Simulation summary

According to ωB97M-V//r2SCAN+rVV10, Mo(CO)6 adsorbed on a β-Si3N4(0001) surface terminated with 6.0 OH nm⁻² and 6.0 NH nm⁻² (undissociated, 0.67 molecules/nm²) (remark: not checked against measurements; the surface is metastable, as it has a lower form) has an adsorption energy (negative if bound) of -0.69 eV. At the rev-vdW-DF2 level, N2H4* on Cl-precovered Mo(110), 5.3 Cl nm⁻² (supercell area of 1.12 nm²) (remark: this method missed its lab check on clean surfaces) shows an adsorption energy (negative if bound) of -1.35 eV and a change in adsorption energy from the clean surface (positive if weaker) of 0.39 eV. At the HSE06-D3//r2SCAN+rVV10 level, Si(OEt)4 adsorbed on hydroxylated wurtzite ZnO(10-10), with 3.0 terminal OH, 3.0 bridging OH and 3.0 H2O per nm² (undissociated, 0.75 molecules/nm²) (remark: not checked against measurements) shows an adsorption energy (negative if bound) of -0.96 eV. According to r2SCAN+rVV10, BuOH adsorbed on bare TiN(100) (coverage 0.86 per nm², intact) (remark: this method missed its lab check) has an adsorption energy (negative if bound) of -1.11 eV. According to rev-vdW-DF2, CO adsorbed on W(110)-(2×1)-O with 0.5 ML O in threefold hollows (undissociated, 0.88 molecules/nm²) (remark: not checked against measurements) has an adsorption energy (negative if bound) of -1.37 eV. According to ωB97M-V//r2SCAN+rVV10, CH2 on clean α-Al2O3(0001) (undissociated, 0.73 molecules/nm²) (remark: not checked against measurements) has an adsorption energy (negative if bound) of -3.05 eV. According to ωB97M-V//r2SCAN+rVV10, Mo(C6H6)2 on hydroxylated monoclinic ZrO2(-111) with 4.5 bridging OH per nm² (undissociated, 0.75 molecules/nm²) (remark: not checked against measurements) has an adsorption energy (negative if bound) of -1.03 eV. At the RPBE-D3//r2SCAN+rVV10 level, ZrCl4 on Si(100)-(2×1) where every dimer carries one OH on one atom and one H on the other, the OH always on the same side of the row (undissociated, 0.85 molecules/nm²) (remark: not checked against measurements) shows an adsorption energy (negative if bound) of -0.88 eV. According to rev-vdW-DF2//r2SCAN+rVV10, bis(N,N'-diisopropylacetamidinato)magnesium adsorbed on α-cristobalite SiO2(101) with 4.9 single silanols per nm² (undissociated, 0.61 molecules/nm²) (remark: the same calculation in r2SCAN+rVV10 missed its lab check; at best metastable, as a reacted form is lower in r2SCAN+rVV10) has an adsorption energy (negative if bound) of -1.39 eV. At the r2SCAN+rVV10 level, InMe3 adsorbed on bare anatase TiO2(101) (undissociated, 0.86 molecules/nm²) (remark: not checked against measurements) shows an adsorption energy (negative if bound) of -1.20 eV. According to r2SCAN+rVV10, HCOOH on a suspended single layer of MoS2 (undissociated, 0.72 molecules/nm²) (remark: not checked against measurements) has an adsorption energy (negative if bound) of -0.24 eV. According to r2SCAN+rVV10//rev-vdW-DF2, C2H4 adsorbed on the Si-terminated TaSi2(10-12) surface (remark: the same calculation in rev-vdW-DF2 missed its lab check) has an adsorption energy (negative if bound) of -1.29 eV and a formation energy (against CH4(g) and H2(g)) of 1.33 eV.